Computed values

formula, symmetry, case, functional, remark, energy of formation [eV]
Fe₁₄ZnGe, Cmmm, "neutral vacancy on the Fe sublattice (V_{Fe}) (site 6 of 6), 32-atom cell, from the pure elements", r2SCAN, -, 1.78
K2HSBr, P21/m, "neutral S interstitial, 40-atom cell, from the pure elements", r2SCAN+SOC, doubtful: it includes the strain energy of another functional's geometry, 0.71
NbPdCu₄, F4̄3m, "neutral vacancy on the Nb sublattice (V_{Nb}), 24-atom cell, from the pure elements", PBEsol, -, 2.12
IrNiCu2Al4, Cmm2, "neutral Cu-on-Al antisite (site 2 of 3), 32-atom cell, from the pure elements", PET-OMat-S (machine-learned potential), -, 0.57
BaAuGa, P213, "neutral Ba vacancy, 24-atom cell, from the pure elements", optB88-vdW, doubtful: it includes the strain energy of another functional's geometry, 2.65
CaLaInSn, F4̄3m, "neutral antisite Sn on the Ca sublattice (Sn_{Ca}), 32-atom cell, from the pure elements", PBEsol, doubtful, 0.77
Sn₄GeSi₃, R3m, "neutral vacancy on the Si sublattice (V_{Si}) (next to 3 Si and 1 Sn), 32-atom cell, from the pure elements", HSE06, doubtful: it includes the strain energy of another functional's geometry, -0.33
Hf2NbAl, P4/mmm, "neutral Al-on-Hf antisite, 32-atom cell, from the pure elements", rev-vdW-DF2, doubtful: it includes the strain energy of another functional's geometry, -0.39
Mo₇Ag, C2/m, "neutral vacancy on the Mo sublattice (V_{Mo}) (site 2 of 4), 32-atom cell, Ag-rich", BEEF-vdW, doubtful: it includes the strain energy of another functional's geometry, 2.14
Hf₂Zr₂NbS₁₀, P3̄m1, "neutral interstitial Nb (Nbᵢ), 45-atom cell, from the pure elements", rVV10, -, 0.32
Ba₃Rh₂BiO₉, P3̄m1, "neutral vacancy on the Rh sublattice (V_{Rh}), 30-atom cell, from the pure elements", r2SCAN, doubtful, 3.78
RbKSn₂Bi₂, P3m1, "neutral interstitial Bi (Biᵢ), 24-atom cell, from the pure elements", r2SCAN, -, 1.49
SnGeSb4Te8, Pm, "neutral Sb vacancy (site 2 of 4), 28-atom cell, from the pure elements", PET-MAD-S 1.6 (machine-learned potential), doubtful: it includes the strain energy of another functional's geometry, 0.27
Y₆Sb₂AsTe₃, P1̄, "neutral vacancy on the Te sublattice (V_{Te}) (site 2 of 2), 36-atom cell, from the pure elements", WC, doubtful: it includes the strain energy of another functional's geometry, 4.09
CsPbIrH₆, P3m1, "neutral vacancy on the Cs sublattice (V_{Cs}), 72-atom cell, from the pure elements", AM05, doubtful: it includes the strain energy of another functional's geometry, 2.54
SnGe₁₃, P1, "neutral interstitial Sn (Snᵢ), 28-atom cell, Sn-rich", LDA, doubtful: it includes the strain energy of another functional's geometry, 3.17
SrCo₂Ga₂, I4/mmm, "neutral vacancy on the Ga sublattice (V_{Ga}), 25-atom cell, from the pure elements", PBEsol, -, 2.24
ZnGa₅O₈, I4̄m2, "neutral antisite Zn on the Ga sublattice (Zn_{Ga}) (4-fold site), 28-atom cell, from the pure elements", PBEsol, -, -1.29
HfNb₅C₄, P1̄, "neutral antisite Hf on the Nb sublattice (Hf_{Nb}) (site 1 of 3), 30-atom cell, from the pure elements", PBEsol, doubtful: it relaxed to a cell whose proportions differ from the given one's by over 8%, -0.23
InGa₃Se₄, Pmm2, "neutral vacancy on the In sublattice (V_{In}), 32-atom cell, from the pure elements", HSE06+D3(BJ), doubtful: it includes the strain energy of another functional's geometry, 2.91
Si₇C₅, Pm, "neutral vacancy on the C sublattice (V_{C}) (site 5 of 5), 24-atom cell, C-rich", r2SCAN, -, 1.63
In₆P₅As, Pmm2, "neutral vacancy on the P sublattice (V_{P}) (site 3 of 3), 24-atom cell, from the pure elements", PBEsol, -, 2.34
WCl₄, C2/m, "neutral interstitial Cl (Clᵢ), 40-atom cell, Cl-rich", r2SCAN, doubtful: it includes the strain energy of another functional's geometry, 1.27
Sc₃GaN₄, C2/m, "neutral vacancy on the N sublattice (V_{N}) (next to 2 Ga and 4 Sc), 32-atom cell, from the pure elements", PBEsol, -, 2.80
Mo₄SSe₆Te, P3m1, "neutral interstitial Te (Teᵢ), 48-atom cell, from the pure elements", r2SCAN+D3(BJ), "doubtful: the cells may differ in a second way, such as a distortion that only some of them made, so their differences needn't come from the stated change", 2.96
FrSbO₃, P1̄, "neutral vacancy on the Fr sublattice (V_{Fr}), 30-atom cell, from the pure elements", HSE06, -, 4.50
BeZn₂Se₂Te, P3m1, "neutral vacancy on the Zn sublattice (V_{Zn}) (next to 4 Se), 24-atom cell, from the pure elements", TM, doubtful: it includes the strain energy of another functional's geometry, 2.73
TiCo₂Pt, P4/mmm, "neutral vacancy on the Ti sublattice (V_{Ti}), 32-atom cell, from the pure elements", PBEsol, "doubtful: the cells may be in different spin or electronic states, so their differences needn't come from the stated change", 4.61
Zr₆FeZn, C2/m, "neutral antisite Zn on the Zr sublattice (Zn_{Zr}) (13-fold site), 32-atom cell, from the pure elements", PBEsol, -, 0.25
TaMo4Si3, C2/c, "neutral Mo vacancy, 32-atom cell, from the pure elements", PBEsol, -, 2.42
HfAuAl, P6̄m2, "neutral antisite Au on the Hf sublattice (Au_{Hf}), 36-atom cell, from the pure elements", r2SCAN, -, 1.54
Mo₄AlGeC₂, P6̄m2, "neutral N at an interstitial site (Nᵢ), 32-atom cell, from the pure elements", LAK, doubtful: it includes the strain energy of another functional's geometry, -1.04